Simulation summary

| Formula | System | Functional | Remark | ¹⁷O quadrupolar coupling constant C_Q [MHz] |
|---|---|---|---|---|
| low-density a-InGaZnO4 (ρ = 5.24 g/cm³) | O atom (bonded to 3 Zn; 2.94 Å from the defect) at an O vacancy holding one H (charge -1; as H on metal; the missing O was bonded to 1 In, 1 Ga and 1 Zn; nearest metals Ga at 1.8 Å, Zn at 2.1 Å, In at 2.3 Å, Zn at 2.9 Å and Zn at 3.2 Å) | LAK on r2SCAN geometries | such values missed their lab check; a learned potential made the glass; it may ionize in a larger cell; metals trap two of the electrons, and in HSE06 such forms are almost never as stable as charge +1 | 3.47 |